Calculated properties

CuAl7 (No. 123), on the lattice of AgAl7
functional: PBEsol
remark: doubtful
D(E) averaged from about 0.2 eV below to about 0.2 eV above E_F: 0.375 states/eV per atom

SrLaZnIn (No. 216), on the lattice of CaLaZnIn
functional: r2SCAN
avg. NN distance r_NN: 3.311 angstrom
mean distance d_avg of the 8 nearest atoms from the Sr site: 3.311 angstrom